Zr_W with an adjacent Se vacancy in freestanding single-layer 2H-WSe2 by rev-vdW-DF2 (remark: not checked against measurements) => formation energy when neutral (from hcp Zr, bcc W and solid Se) 1.57 eV
Se substituting for S in free-standing monolayer 2H-MoS2 by rev-vdW-DF2 (remark: not checked against measurements) => neutral defect formation energy (solid selenium and α-sulfur references) 0.41 eV
Pd substituting for S in free-standing monolayer 2H-WS2 by r²SCAN+rVV10 (remark: a lower bound, as the guest's own compounds aren't counted; not checked against measurements) => E_f (q = 0, W-rich, μ_Pd = μ(fcc Pd)) 1.66 eV, E_f (q = 0, S-rich, μ_Pd = μ(fcc Pd)) 2.93 eV